Simulation summary

formula	case	method	remark	ΔVL on adsorption with respect to the adsorbate-free substrate [eV]
α-cristobalite SiO$_2$ (101) with silanol number α$_{OH}$ = 4.9 nm⁻² (single silanols)	adsorbed product of the step O-Hf(NEtMe)3* + NH3 → O-Hf(NH2)(NEtMe)2* + HNEtMe (earlier: Hf(NEtMe)4 binds at O-H and loses NEtMe as HNEtMe), surface coverage 0.61 nm⁻²	r2SCAN on r2SCAN+rVV10 geometries	the product may have lower forms	-0.44
hydroxylated α-Al$_2$O$_3$(0001) surface with 15.3 bridging OH groups per nm²	adsorbed product of the step O-H* + Hf(NEtMe)4 → O-Hf(NEtMe)3* + HNEtMe, surface coverage 0.73 nm⁻²	r2SCAN on r2SCAN+rVV10 geometries	the product may have lower forms	0.67
Si$_3$N$_4$(0001) (β phase, NH$_2$: 6.0 nm⁻², NH: 6.0 nm⁻²)	adsorbed product of the step N-H* + SiHCl3 → N-SiHCl2* + HCl, surface coverage 0.67 nm⁻²	r2SCAN on r2SCAN+rVV10 geometries	the product may have lower forms	0.61
bare Si(100), with buckled dimers (p(2×2))	reacted BMe3 (split into C2H6B (on Si) and CH3 (on Si)), coverage 0.85 per nm²	r2SCAN on r2SCAN+rVV10 geometries	other products may be lower	-0.54
hydroxylated monoclinic HfO2(-111), with 2.3 terminal OH and 2.3 bridging OH per nm²	adsorbed product of the step O-Hf(NEtMe)3* + O3 → O-Hf(NEtMe)2(NMeCHMe-OOOH)* (earlier: Hf(NEtMe)4 binds at O-H and loses NEtMe as HNEtMe), coverage 0.76 per nm²	r2SCAN on r2SCAN+rVV10 geometries	the product may have lower forms	-0.72
amorphous InGaZnO$_4$ with a surface OH density of 6.9 nm⁻²	reacted SiH2Cl2 (split into ClH2Si (on O) and Cl (on Ga)), surface coverage 0.86 nm⁻²	r2SCAN on r2SCAN+rVV10 geometries	one small patch, and a learned potential made the glass; the surface is metastable, as it has a lower form; other products may be lower	0.48